DFT results

Task: estimate the DFT-PBEsol result for sigma-9 (114)[1-10] symmetric tilt grain boundary in bcc Mo containing Ta (solute concentration at the boundary of 1 atom/0.84 nm²) (remark: the same calculation in r2SCAN missed its lab check).
Answer: segregation energy from a substitutional site in bulk Mo (negative if bound) (most stable site) -0.41 eV